## WS2, W PKA, 2H polytype (6 S neighbours), 150-atom box at 0 K on the r2SCAN+rVV10 lattice, knock-on aimed ~3° off one bond, into its partner, 3° from head-on at a bonded neighbour, 130° from the c axis, clearing the S atom 2.4 Å ahead by 0.1 Å, single 27.1 eV knock-on run
r2SCAN molecular dynamics results
PKA displacement at t = 93.78 fs: 3.17 Å
PKA displacement at t = 142.21 fs: 3.83 Å
PKA displacement at t = 213.3 fs: 4.42 Å
PKA displacement at t = 316.9 fs: 4.38 Å
PKA displacement at t = 474.34 fs: 3.81 Å
PKA displacement at t = 707.9 fs: 3.13 Å

## AlSb in F-43m, Sb PKA, 24.8 eV transferred to an atom coordinated to 4 Al, single event, 144 atoms per cell, 0 K, initial momentum along [-0.08 -1 -0.75], 33° off the direction to a bonded atom, Sb lying 4.3 Å downrange at a lateral offset of 0.7 Å
r2SCAN molecular dynamics results
PKA displacement at t = 863.75 fs: 2.48 Å
PKA displacement at t = 1291.5 fs: 2.58 Å
PKA displacement at t = 1936.32 fs: 4.70 Å